compound, symmetry, system, method, remark, result
ruthenocene adsorbed on clean InAs(110), -, molecularly adsorbed at 0.64 per nm², rev-vdW-DF2//r2SCAN+rVV10, the same calculation in r2SCAN+rVV10 missed its lab check, "adsorption energy, negative when adsorption is favourable -0.60 eV"
PtCl₂(CO)₂* on Si-terminated PtSi(011) (b < a < c) at a preadsorbed Si coverage of 15.8 nm⁻², -, simulation cell of 1.58 nm² in the surface plane, optB88-vdW//rev-vdW-DF2, the same calculation in rev-vdW-DF2 missed its lab check on clean surfaces; the surface itself rearranges; an adsorbed state may be short-lived; a pose with a barely broken bond is lower; it may split as it lands; the search may have missed a lower arrangement of the layer; the clean surface was searched harder than the layer, change in adsorption energy relative to the clean surface (positive = weaker binding) 0.12 eV
"dried amorphous SiO2, with strained, exposed Si and 1.4 free OH per nm²", -, "C atom (bonded to H, 2 C and Mg; C-C 1.42 Å, C-Mg 2.33 Å; one of 5 alike) of intact adsorbed MgCp2, coverage 0.69 per nm²", PBEsol ΔSCF on r2SCAN+rVV10 geometries, "not checked against measurements; one small patch, and a learned potential made the glass; the surface is metastable, as it has a lower form; partly dissociated, with a bond stretched by over 18%; at best metastable, as a reacted form is lower", "chemical shift of the C 1s binding energy against C with H, 2 C and Mg neighbours in magnesocene vapour 0.25 eV"
antiparallel bilayer of Bi2Se3 in AbCaB CbAcB stacking, -, "anion positions in capital letters, lowest atomic plane first", r2SCAN+rVV10, -, interlayer spacing d (between the facing atomic planes) 2.883 angstrom; interlayer shear mode (SM) frequency for rigid layers 11.3 cm⁻¹; wavenumber of the rigid-layer breathing mode 19.1 cm⁻¹
diamond (carbon), -, "substitutional Ag (Ag_{C}), charge 0, spin 3/2, about Td symmetry, nucleus: C with 4 C at 1.52 to 1.55 Å, 3.93 Å from the atom with the most spin, mean of 12 alike", DD-PBE0 on HSE06 geometries, -, carbon-13 contact hyperfine coupling 11.4 MHz; axial component b of the carbon-13 hyperfine tensor (A∥ = a + 2b) 1.47 MHz; integrated spin magnetization in the atom's Voronoi volume 0.033 electrons
an O vacancy with added H and F near the interface of amorphous Al2O3 on amorphous InGaZnO4, -, 5.1 Å into the amorphous Al2O3 from interface 1, HSE06 hybrid DFT, one site in one model, total spin magnetization in charge state 0 0.00 μ_B
"aqueous conversion of [Cu(C6H5N3)2(H2O)4]²⁺ (octahedral, doublet, ligand bound by 2 ring N, protonated at ring N ×2) to [Cu(C6H5N3)2(H2O)2]²⁺ (square planar, doublet, ligand bound by 2 ring N, protonated at ring N ×2)", -, "balanced by liquid water; ligand, in any protonation state: benzotriazole", LC-ωPBE-D3(BJ)/SMD//B3LYP-D4 with no outer waters, not checked against measurements, ΔG⦵ at 25 °C 7.0 kJ/mol
amorphous ternary oxide containing indium and gallium in a mole ratio of 1 to 5, -, "O atom (bonded to 1 In and 2 Ga; 3.39 Å from the defect) (the higher in coupling of 2 such) at interstitial H (charge -1; as a hydroxyl; nearest metals Ga at 2.6 Å, Ga at 2.6 Å, Ga at 2.7 Å, Ga at 2.8 Å and Ga at 3.0 Å)", HSE06 on r2SCAN geometries, "such values missed their lab check; a learned potential made the glass; metals trap two of the electrons, and in HSE06 such forms are almost never as stable as charge +1; includes a lasting rearrangement of the glass", ¹⁷O quadrupole coupling C_Q (eQV_zz/h) 4.53 MHz
low-density amorphous InGaZnO₄ (5.53 g/cm³), -, "O atom (neighbours Zn at 1.87 Å (which has 3 O), Zn at 1.90 Å (4 O), In at 2.07 Å (4 O)), non-defective cell, melt-quench realization 8, spectrum broadened by 1 eV, photon energies calibrated using the experimental ZnO peak", LAK with a full core hole on r2SCAN geometries, such values missed their lab check; a learned potential made the glass, "onset energy of the oxygen K-edge NEXAFS spectrum at the 0.25 Mb level 531.23 eV; centroid energy of the O K-edge absorption spectrum between 528 and 548 eV 538.62 eV; X-ray absorption peak energy E_p (O K edge, 1st of 4 peaks) 533.6 eV; O K-edge NEXAFS peak energy (2nd peak out of 4) 536.2 eV; photon energy at the 3rd of 4 O K-edge absorption maxima 540.1 eV; oxygen K-edge absorption peak energy (4th of 4 peaks) 546.6 eV"
clean Ge(001)-2×1, -, "reaction Si3H8(g) → SiH(SiH3)2* + H* (dissociative adsorption; SiH(SiH3)2 goes to the Sn atom and H to the Ge atom) at the two atoms of one dimer (bare Ge and bare Sn), 2.56 nm² cell", RPBE//r2SCAN+rVV10, not checked against measurements, "adsorption energy before reaction (negative if bound) 0.27 eV; E(product, best site found) − E(separated reactants) -0.40 eV"
"Si(100)-(2×1), with one I on each dimer atom", -, "etch step (*Si)2(*SiI)SiI + I(g) → Si-I-Si, with the radical bridging the two atoms whose bond has parted (I• breaking the Si-Si back bond), 1.18 nm² cell", r2SCAN+rVV10, not checked against measurements; includes the strain of a crowded layer; without the halogen atom's spin-orbit coupling, adsorption energy before reaction (negative if bound) -0.55 eV
"hydrogen interstitial defect in a-In-Y-O, In/Y = 5/1", -, avg. over sites, DD-PBE0, "a learned potential made the glass; not checked against measurements; some of its traps are shallow in r2SCAN, and may ionise in a larger cell", "total energy of the O–H configuration with two electrons trapped nearby minus that of the hydride, both at charge -1 -0.43 eV"
periclase (magnesium oxide), -, "F–Ti defect pair (F_{O}–Ti_{Mg}), ground-state configuration in each charge state", DD-r2SCAN, not checked against measurements, "trace of the relaxation volume tensor for q = +1, E_F at the VBM 5.6 Å^3; relaxation volume of the defect with charge +1, electron chemical potential at the CBM 15.9 Å^3"
gaseous PdCl2(tmeda), -, name: dichloro(tetramethylethylenediamine)palladium, G0W0@ωB97X-D3(BJ)//ωB97X-D3(BJ), not checked against measurements, "binding energy of occupied level 7, counted from the highest, with levels of like energy grouped 11.3 eV; binding energy of occupied level 8, counted from the highest, with levels of like energy grouped 12.3 eV; binding energy of occupied level 9, counted from the highest, with levels of like energy grouped 13.5 eV; binding energy of occupied level 10, counted from the highest, with levels of like energy grouped 13.9 eV; binding energy of occupied level 11, counted from the highest, with levels of like energy grouped 14.1 eV; binding energy of occupied level 12, counted from the highest, with levels of like energy grouped 14.5 eV"
In₂O₃ in the amorphous phase, -, "O atom (neighbours In at 2.04 Å (which has 4 O), In at 2.10 Å (5 O), In at 2.10 Å (6 O); 2.86 Å from the defect) at an O vacancy holding one H (charge +1; as H on metal; the missing O was bonded to 4 In; nearest metals In at 2.0 Å, In at 2.3 Å, In at 2.4 Å, In at 2.8 Å and In at 4.0 Å)", r2SCAN meta-GGA, "not checked against measurements; a learned potential made the glass; without the cell's charged background, about 0.2 eV higher per unit of positive charge; with the core hole its sign may differ", "initial-state ΔBE(O 1s) vs. the O mean in the defect-free film -0.04 eV; O 1s BE shift (initial state only, same atom, defective minus pristine) 0.45 eV"
hydrogen interstitial (H_i) in a-In-Si-Zn-O with In:Si:Zn = 3:1:2, -, "model 1 (145 atoms/cell), Fermi level at E_C, reservoir ½H₂", DD-PBE0, a learned potential made the glass; not checked against measurements; includes a lasting rearrangement of the glass, formation energy E_f at the most favorable site for OH with two neighboring trapped electrons at charge -1 0.01 eV
gaseous GaCl2(NC4H8), -, name: dichloro(pyrrolidino)gallium, G0W0@ωB97X-D3(BJ)//ωB97X-D3(BJ), -, "binding energy of occupied level 1, counted from the highest, with levels of like energy grouped 9.0 eV"
wurtzite AlN, P63mc, "interstitial N, net spin 1 μB at charge +2 and 2 μB at charge +1", r2SCAN meta-GGA, one charge would lose its carrier to a band; such values missed their lab check, "accepting-mode phonon energy ħΩ for charge state +2, along the +2/+1 configuration coordinate 38 meV; reorganization energy in charge state +1, from the optimized geometry of charge state +2 1.10 eV; Huang–Rhys factor in charge state +1, starting from the geometry of charge state +2 18; accepting-mode phonon energy ħΩ for charge state +1, along the +2/+1 configuration coordinate 57 meV; PL FWHM (0 K, electron capture, initial charge +2) 0.65 eV"
OH⁻-induced Si–Si cleavage of SiH(SiH₃)₂-SiH₃ in water (cluster model for Si), -, "no further explicit solvent waters, etchant at 1 M, associative pathway", ωB97M-V/C-PCM//B3LYP-D4, this method missed its lab check; the change with temperature is unreliable; with so few waters the barrier may be far off, base-10 logarithm of the per-bond Eyring rate in s⁻¹ at 80 °C and an etchant concentration of 1 mol L⁻¹ 9.0
the gas-phase abstraction Nb(CH3)3Cl2 + CH3 → Nb(CH2)(CH3)2Cl2 + CH4, -, -, transition-state theory with Eckart tunneling on ωB97M-V//ωB97X-D3(BJ), not checked against measurements, log10(k_∞/cm³ molecule⁻¹ s⁻¹) at 100 °C -17.3; log10(k_∞/cm³ molecule⁻¹ s⁻¹) at 200 °C -16.4; log10(k_∞/cm³ molecule⁻¹ s⁻¹) at 300 °C -15.8; log10(k_∞/cm³ molecule⁻¹ s⁻¹) at 400 °C -15.2
amorphous GeSe, -, "reaction Ge-Se + H2O → Ge-OH + H-Se of one molecule with one Ge-Se bond, at one 2.43 Å bond picked for a low transition state, with the attacked Ge bonded to 2 Se and 2 Ge, and the leaving Se to 2 Ge at an angle of 94° to the bond, at the transition state", r2SCAN+rVV10, a learned potential made the glass; the highest of 2 saddles, imaginary normal-mode frequency with the remainder of the glass matrix immobilized 281 cm⁻¹; distance between the attacked Ge and the leaving Se 3.94 angstrom; Ge···O separation of the attacked centre and the guest molecule's O 1.87 angstrom; distance between the O of the molecule and the transferred H 1.51 angstrom; Se(leaving)–H(transferred) distance 1.56 angstrom
Hf(NH₂)F₂(ads) → Hf(NH)F₂(ads) + H(ads) on HfN(100) with mixed Hf/N termination, -, -, rev-vdW-DF2, "this method missed its lab check; the barrier may be too low, as DFT didn't follow the whole path", E_a from the adsorbed reactant 0.81 eV
(0001)-oriented wurtzite Ga₀.₆₇Sc₀.₃₃N between short-circuited carbon-terminated TiC(111) electrodes, -, "8 cation layers thick, ordered alloy with zigzag minority-cation chains, rock-salt TiC strained to match the film, single domain", RPBE on r2SCAN+rVV10 geometries, the same calculation in r2SCAN+rVV10 missed its lab check; the electrode is strained by up to 6.3%; an electrode reconstructed; an interface reacted; includes any change in the interface's bonding, switching-induced shift of the electron injection barrier (P away from minus toward the electrode) -0.14 eV
HfO2, Pca21, "C on O's site next to Mg on Hf's site, charge +1, spin 1/2, on the O site with 3 Hf at a mean 2.10 Å, about C1 symmetry, nucleus: C with 2 O at 1.39 to 1.41 Å, 1 Mg at 2.22 Å and 1 Hf at 2.26 Å, part of the defect and with the most spin", r2SCAN on HSE06 geometries, the electron may be partly the host's own; in a test radical the isotropic part was over 25% off the all-electron value, carbon-13 contact hyperfine coupling 127 MHz; axial component b of the carbon-13 hyperfine tensor (A∥ = a + 2b) 65.2 MHz
"amorphous Si2N2O with 1.7 NH2, 3.4 OH and 3.4 NH per nm²", -, "etch step (*O)SiF3 + HCl(g) → *OH + SiClF3(g) (HCl breaking the last Si-O back bond; once the site has reacted with 2 HF; the site also has a dative bond to *NH2), at the Si that starts bonded to F at 1.64, F at 1.64, F at 1.67, N at 1.75 and O at 1.77 Å, whose 1.77 Å bond breaks, 1.18 nm² cell", r2SCAN+rVV10, "one patch of a glass that a learned potential made; one site of one small amorphous model; the reference surface relaxed to a lower form; the surface is metastable, as it has a lower form", zero-point energy correction to the TS energy with respect to the isolated reactants -0.02 eV
m-zirconia, -, "Ge–Sr defect pair (Ge_{Zr}–Sr_{Zr}), charge -1, spin 1/2, about C1 symmetry, nucleus: O with 3 Zr at 2.06 to 2.14 Å, 2.71 Å from the atom with the most spin", r2SCAN on HSE06 geometries, this charge is never the stable one, ¹⁷O C_Q -0.43 MHz; integrated spin magnetization in the atom's Voronoi volume 0.022 electrons
amorphous oxide with a metal composition of In:Ga:Zn = 3:2:1, -, "Ga atom (bonded to 4 O; 2.76 Å from the defect) at an O vacancy holding two H (charge +2; as one H on metal and a hydroxyl; the missing O was bonded to 2 In and 1 Ga; nearest metals In at 2.0 Å, In at 2.1 Å, Ga at 2.8 Å, Ga at 3.0 Å and Ga at 3.4 Å)", r2SCAN meta-GGA, such values missed their lab check; a learned potential made the glass, C_Q (e²qQ/h) of ⁷¹Ga 12.5 MHz; EFG asymmetry parameter η 0.35
subsurface N interstitial at the Si-terminated TaSi₂(101̄2) surface, -, "N coverage 4.9 atoms/nm² (5 per cell), most weakly bound atom at its most stable subsurface site within 2.15 Å of the surface, the rest staying adsorbed", rev-vdW-DF2, -, largest atomic displacement in the host lattice caused by all the cell's nitrogen atoms together 1.32 angstrom; total host strain energy E_strain from all N atoms in the cell 4.06 eV
hexagonal La2O3, P-3m1, "Hf on La's site next to a vacancy of La, charge +1, spin 1/2, about C1 symmetry, nucleus: La with 8 O at 2.29 to 2.95 Å, 2.79 Å from the atom with the most spin", HSE06 hybrid DFT, "a lower, rearranged state exists; the isotropic part lacks core polarization", isotropic hyperfine constant a_iso of ¹³⁹La -10.8 MHz; lanthanum-139 axial hyperfine parameter b (with A∥ = a + 2b) 2.92 MHz
gaseous Se(NH2)(NHtBu), -, name: amido(tert-butylamido)selenium, ωB97M-V//ωB97X-D3(BJ), the ion is at best metastable, Se 4p AO contribution to the excess-electron MO (optimized anion) 45 %; N 2p AO contribution to the excess-electron MO (optimized anion) 44 %; Se 4s AO contribution to the excess-electron MO (optimized anion) 4 %; root-mean-square radius of the excess electron's orbital at the optimized anion geometry 2.1 angstrom
hexagonal hafnium diboride, P6/mmm, "Sn incorporated on the B sublattice (Sn_{B}), rich limits from the elemental reference phases or the onset of spontaneous vacancy formation, neglecting secondary compound phases", PBEsol on r2SCAN geometries, not checked against measurements; may not be converged with the cell's size, "solution energy of Sn under Hf-rich conditions, relative to bulk Sn 6.31 eV; solution energy of Sn under B-rich conditions, relative to bulk Sn 7.93 eV"
amorphous ternary oxide containing gallium and zinc in a mole ratio of 1 to 1, -, "O atom (bonded to 1 Ga and 3 Zn; 3.28 Å from the defect) at an O vacancy holding one H (charge +1; as H on metal; the missing O was bonded to 1 Ga and 2 Zn; nearest metals Zn at 1.7 Å, Zn at 2.0 Å, Ga at 2.9 Å, Ga at 3.0 Å and Ga at 3.4 Å)", LAK on r2SCAN geometries, such values missed their lab check; a learned potential made the glass, ¹⁷O quadrupole coupling C_Q (eQV_zz/h) -3.12 MHz